crystal & symmetry & case & functional & remark & result \\
\hline
Al₃HfPd₄ & No. 166 & Zr incorporated on the Hf sublattice, 1-in-4 replacement & HSE06 & - & density of states within about 0.4 eV of the Fermi energy 0.363 states/eV per atom \\
InPd₅ & No. 155 & Au incorporated on the Pd sublattice (next to 2 In and 10 Pd), 1-in-20 replacement & r2SCAN & doubtful & density of states within about 0.4 eV of the Fermi energy 0.753 states/eV per atom \\
ordered Ta₀.₃₇₅Nb₀.₆₂₅N & No. 156 & O incorporated on the N sublattice (site 6 of 8), doped with 12.5% oxygen & r2SCAN & - & density of states within about 0.4 eV of the Fermi energy 0.191 states/eV per atom \\
CaIn₅O₈ & No. 216 & - & r2SCAN & - & density of states within about 0.4 eV of the Fermi energy 0.101 states/eV per atom \\
HfMoNb₂ & No. 216 & - & mBEEF & - & density of states within about 0.4 eV of the Fermi energy 1.370 states/eV per atom \\
Y4CuIn & P21/m & - & SCAN+rVV10 & - & density of states within about 0.4 eV of the Fermi energy 0.915 states/eV per atom \\
NbPt₉Sc₂ & No. 123 & Lu incorporated on the Sc sublattice, 1-in-4 replacement & PBEsol+SOC & - & density of states within about 0.4 eV of the Fermi energy 0.407 states/eV per atom \\
GaInPt₄Y₂ & No. 164 & Zn incorporated on the Pt sublattice (next to 3 Ga, 4 Pt and 4 Y), doped with 6.25% zinc & HSE06 & - & density of states within about 0.4 eV of the Fermi energy 0.428 states/eV per atom \\
AgAsBa₄ & No. 10 & - & AM05 & - & density of states within about 0.4 eV of the Fermi energy 1.100 states/eV per atom \\
Ag₃Au₂La₃ & No. 189 & neutral O interstitial defect, 24 atoms/cell & AM05 & - & density of states within about 0.4 eV of the Fermi energy 0.699 states/eV per atom \\
Al₅InN₄P₂ & No. 8 & - & HSE12 & - & density of states within about 0.4 eV of the Fermi energy 0.018 states/eV per atom \\
HfSe₆TiV & - & neutral Se vacancy defect (next to 2 Ti and 1 V) in a sheet, 27 atoms/cell & r2SCAN & doubtful: the average over energy may be far from the value at the Fermi level itself, and can even change the other way & density of states within about 0.4 eV of the Fermi energy 0.243 states/eV per atom \\
C₂Ge₃ & No. 44 & - & LDA & - & density of states within about 0.4 eV of the Fermi energy 0.070 states/eV per atom \\
Rh₃Y₇ & No. 186 & - & r2SCAN & - & density of states within about 0.4 eV of the Fermi energy 1.020 states/eV per atom \\
Sn2Pt3S3Se7 & P3m1 & Cr substituting for Sn (next to 6 Se), 1 in 6 & HSE06 & - & density of states within about 0.4 eV of the Fermi energy 0.126 states/eV per atom; DOS spin polarization near EF 9.04 %; total spin magnetic moment of the cell 2.84 μB; maximum local spin moment 3.114 μB \\
AuNi₂Sn₄ & No. 166 & Zn incorporated on the Ni sublattice, 1-in-8 replacement & r²SCAN+rVV10 & - & density of states within about 0.4 eV of the Fermi energy 0.358 states/eV per atom \\